formula; case; method; remark; core-level N 1s binding-energy shift (relative to N bonded to 2 C and Hf in gaseous Hf(NEtMe)4) [eV]
α-cristobalite SiO₂(101) slab with single (Q3) silanols at a coverage of 4.9 nm⁻²; "N atom (in a molecule with no bond to the surface; bonded to 2 C and Hf; one of 4 alike) of intact adsorbed Hf(NEtMe)4, coverage 0.61 per nm²"; r²SCAN ΔSCF on r²SCAN+rVV10 geometries; "not checked against measurements; at best metastable, as a reacted form is lower"; 0.21